Simulation summary

regular Si-O bond near the interface of SiO2 on Si(001), 0.7 Å into the amorphous SiO2 from interface 1, total charge 0, reaction: among the atoms of Si-O + HF, a step that breaks F-H and forms Si-F and O-H; r2SCAN + harmonic transition-state theory (remark: one path at one site in one model; a more direct path may be much lower; only H's modes are counted; no tunnelling; not checked against measurements); kinetic isotope effect on the reverse rate, hydrogen over deuterium (at 125 °C): 3.7; kinetic isotope effect on the reverse rate, hydrogen over deuterium (at 400 °C): 2.4